First-principles data

crystal  theory  shortest bond from adsorbate Si to surface Pt [Å]  F-Si bond length within the adsorbate [Å]  Si-H bond length within the adsorbate [Å]
SiH2F on Pt(111)  rev-vdW-DF2  2.31  1.62  1.49